Computed values

Calculations on TiVB4 in P6/mmm with r2SCAN yield an average Ti Bader charge of 1.51 e, an average V Bader charge of 1.33 e and an average B Bader charge of -0.71 e.
With r2SCAN+rVV10, we obtain for Sc2OI3 in No. 12 an average Sc Bader charge of 1.71 e, an average O Bader charge of -1.45 e and an average I Bader charge of -0.66 e.